crystal  space group  functional  result
Hf2Mn3Si  P6_3/mmc  r²SCAN  density 10.11 g/cm³; energy above competing phases 49 meV/atom; cohesive energy 4.92 eV/atom; states at Fermi level 0.65 per eV per atom
Th3P4-type Ce3S4  -  r²SCAN  largest atomic moment 1.16 μB; magnetisation 0.28 T; size of the spin polarisation at Fermi level 95 %; lead of parallel spins over the best other order 24 meV per magnetic atom